DFT results

scalar-relativistic r²SCAN gives an isolated pair of neutral Na and Te atoms (lowest electronic state found, classical scattering by the repulsive part of the potential, by centre-of-mass energy) (remark: not checked against measurements; the basis may hold a barely bound electron too tightly) an elastic momentum-transfer cross section Qm at 3000 eV of 0.514 Å².
GGA-PBEsol predicts that Ru segregant at the Σ11 (113)[1-10] STGB in fcc Ir (solute coverage of one atom per 0.86 nm²) (remark: only its sign in r2SCAN was checked against measurements) has a Δ(2γ_int) per solute atom in the Rice-Wang model, solute at its most stable site on either fracture surface (negative = embrittling) of -0.03 eV.
r²SCAN+rVV10 gives a polar o-phase (Pca21) Hf0.5Zr0.5O2 (111) film with 5 layers of metal ions and vacuum on both sides (Ps along c, interleaved Hf and Zr atomic layers, double-sided H2O adsorption, 6 per side per 45 Å² cell) (remark: not checked against measurements) a bulk energy of the parent phase with respect to monoclinic P21/c bulk of 38.7 meV per cation.
HSE06 hybrid DFT gives the point defect Zn(i) in α-tellurium dioxide (space group No. 92) a shortest Zn–O bond length, q = +2 of 1.96 Å and a shortest Zn–O bond length, q = 0 of 1.92 Å.
r2SCAN meta-GGA predicts that a substrate-free layer, 0.78 nm thick, parallel to the (001) plane of molybdenum disilicide (MoSi2) (space group No. 139) (6 atomic layers thick, terminated on each side by Si 1.29 Å above the next Mo plane before relaxation, ordered top-side O adsorption at 9.7×10¹⁴ atoms/cm², [010] transport at 300 K) (remark: not checked against measurements; partly reconstructed from the ideal cut) has a width-normalized ballistic conductance of 2.85 G₀/nm, a Sharvin conductance per unit cross section GSh/A of 0.282 ×10¹⁵ S/m², an area-normalized ballistic conductance relative to bulk of 2.61 and a conductivity ratio σ/σ_bulk assuming equal, constant relaxation times of 1.29.
ωB97M-V//r²SCAN+rVV10 predicts that phenylphosphonic acid adsorbed on amorphous SiO2 with 4.1 OH per nm² (1.45 nm² cell) (remark: not checked against measurements; one patch of a glass that a learned potential made; the slab has a lower form) has an adsorption energy for molecular (undissociated) adsorption, negative if favorable of -1.70 eV.
rev-vdW-DF2//r²SCAN+rVV10 predicts that the reaction F(g) → F(surface) on monolayer MoS2, after adsorbing 2.9 F per nm² (1.40 nm² cell) (remark: not checked against measurements; a rebuilt layer, which a real surface needn't reach; its electronic state is in doubt) has a coverage-averaged reaction energy, 0 → this coverage of -2.45 eV.
DLPNO-CCSD(T)/CBS//B3LYP-D4 plus ωB97M-V/SMD solvation gives the reaction in which water breaks the Si-H bond of aqueous SiF3-H (+3 explicit H2O, pure H2O, associative) (remark: this method missed its lab check; no saddle was found, so a constrained structure stands in for it; in ωB97M-V/SMD it lies below a neighboring minimum, so is no barrier from that side) a Gibbs energy of activation Δ‡G for TS1 measured from the isolated reactants (formation of the Si-O bond, 25 °C) of 24.7 kJ/mol.
harmonic transition-state theory on RPBE//rev-vdW-DF2 predicts that the dissociation step Mo(NH3)F3(ad) → MoF3(ad) + NH3(ad) on β-Mo2N(001) with mixed Mo/N termination (remark: the program warned about an electronic state) has a log₁₀(k_−1/s⁻¹), reverse step, per site with θ = 1 for each reacting adsorbate, T = 300 °C of 3.4.
r²SCAN+rVV10 predicts that NbOI2-structured monolayer NbOCl2 (at +4% strain along the metal-oxygen chain axis with the other axis held, relaxed from a polar start) (remark: not checked against measurements) has a min. Nb-O bond length (Nb CN 6) of 1.77 Å, a max d(Nb-O) for CN(Nb) = 6 of 2.25 Å, a min. Nb-Cl bond length (Nb CN 6) of 2.44 Å and a max d(Nb-Cl) for CN(Nb) = 6 of 2.52 Å.
RPBE on r²SCAN+rVV10 geometries gives single Rh atom on suspended graphene with one C vacancy and N substituted at all 3 rim sites (remark: not checked against measurements; assumes that the spin changes freely; leaving the opening costs more) a through-sheet diffusion barrier from where the atom lands of 2.18 eV.
PBE0-D3(BJ) gives the gas-phase reaction TaH3 → TaH2 + H (remark: not checked against measurements; spin-orbit coupling is treated only roughly) a reaction enthalpy for bond cleavage at 298 K of 299.0 kJ/mol and a ΔrS(298 K, 1 bar) of 108 J/(mol K).